When NiSi(s) growth from Ni(PF$_{3}$)$_{4}$ and SiH$_{4}$ vapors with 4 PF$_{3}$ and 2 H$_{2}$ as gaseous by-products per formula unit is calculated with r²SCAN+rVV10//rev-vdW-DF2 (remark: this method missed its lab check, putting depositions too far uphill), the reaction energy (electronic) is 1.50 eV, the reaction free energy at 200 °C with each gas at 1 bar is -1.52 eV, the reaction free energy at 300 °C with each gas at 1 bar is -2.09 eV and the reaction free energy at 400 °C with each gas at 1 bar is -2.64 eV.